{"formula": "ordered La₂S₁.₅Te₁.₅", "sg": "R3m", "xc": "PBE+D3(BJ)", "bulk modulus [GPa]": 31}
{"formula": "ZrSe₂", "case": "two-dimensional (2D) nanosheet", "xc": "optB88-vdW", "lowest optical phonon at the zone centre (negative if imaginary) [cm⁻¹]": 92.32}
{"formula": "CoNiCu", "sg": "P3m1", "case": "ε_biax = +1.5% in the (101̄0) plane", "xc": "DFT (LDA)", "magnetic moment [μB per atom]": 0.66}
{"formula": "ordered AlP₀.₅As₀.₅", "sg": "R3m", "xc": "DFT-PBEsol", "elastic constant C13 [GPa]": 42.18, "elastic constant C33 [GPa]": 153.4, "elastic constant C44 [GPa]": 37.42, "Poisson's ratio (Hill average)": 0.273, "Vickers hardness (empirical estimate) [GPa]": 6.417, "longitudinal speed of sound in a polycrystal [km/s]": 6.660}
{"formula": "ordered Sc₀.₅Ga₀.₅N", "sg": "C2/m", "xc": "DFT (LDA)", "volume [Å³ per atom]": 10.1}
{"formula": "TlFeO₃", "sg": "R3̄c", "case": "spin-restricted", "xc": "LAK", "theoretical band gap [eV]": 0.00}
{"formula": "rutile VO2", "sg": "P42/mnm", "xc": "PW91", "magnetic moment [μB per atom]": 0.33}
{"formula": "PdAs₂", "sg": "I4/mmm", "case": "ε_biax = -1.2% in the (001) plane", "xc": "vdW-DF-cx", "remark": "without LO-TO splitting", "highest zone-center phonon [cm⁻¹]": 163}
{"formula": "ordered Ge₀.₇₅Si₀.₂₅", "sg": "P6₃mc", "xc": "PBE+D2", "remark": "doubtful: it includes the strain energy of another functional's geometry", "formation energy [eV per atom]": 0.03}
{"formula": "BiSbSe₂Te", "sg": "R3m", "xc": "PET-MAD-S 1.6+D3(BJ) (machine-learned potential)", "lowest optical phonon at the zone centre (negative if imaginary) [cm⁻¹]": 40.89}
{"formula": "Zn2SSe", "sg": "R3m", "case": "+1.6% uniaxial strain along [0001]", "xc": "Stillinger-Weber (force field)", "volume [Å³ per atom]": 21.5}
{"formula": "ordered Zr₀.₅Ti₀.₅Si₀.₅Ge₀.₅", "sg": "Pmm2", "xc": "RPBE", "density of states within about 0.2 eV of the Fermi level [states/eV per atom]": 0.436}